Mg at the Σ3 (112)[1-10] symmetric tilt grain boundary in fcc Ir, substituting for Ir, 1.38 solute atoms per nm² by r2SCAN -> nearest-neighbor Mg-Ir distance (shortest) 2.68 Å, Bader partial charge on the Mg solute 1.64 e, expansion normal to the boundary relative to the clean boundary 0.00 Å